First-principles data

At the PBEsol level, cubic NbAg3 in #225 shows an average volume per atom of 16.8 Å^3/atom.